First-principles data

1. cubic C (carbon) [Fd-3m, #227], S(C)-C(i) associate, charge +1, spin 1/2, about C1 symmetry, nucleus: S with 5 C at 1.65 to 1.78 Å, part of the defect, 2.79 Å from the atom with the most spin: PBEsol on HSE06 geometries (remark: the isotropic part lacks core polarization) ³³S hfcc a_iso -0.44 MHz, uniaxial hyperfine constant (A∥ − a)/2 of sulfur-33 1.05 MHz